Calculated properties

| Formula | Symmetry | System | Theory | Volume [Å³/atom] |
|---|---|---|---|---|
| tetragonal AgZn$_{2}$InSe$_{4}$ | I$\bar{4}$2m | - | AM05 | 26 |
| LiScCuAl | F-43m | - | DFT (PBEsol) | 15 |
| tetragonal ordered ZnS$_{0.75}$Se$_{0.25}$ | P$\bar{4}$m2 | at 4 GPa | Stillinger-Weber (force field) | 20 |
| orthorhombic ScAgIn | Amm2 | - | HSE06 hybrid DFT | 21 |
| monoclinic IrSnTe$_{4}$ | C2/m | +1.5% uniaxial strain along [001] | DFT (PBEsol) | 27 |
| rhombohedral ordered Ga$_{0.5}$Al$_{0.5}$N | R$\bar{3}$m | - | DFT-LDA | 9 |
| InGa3P2Sb2 | Pm | -3% uniaxial strain along [100] | SevenNet-l3i5 (machine-learned potential) | 26 |
| Ga2NAs | P3m1 | - | DFT-LDA | 16 |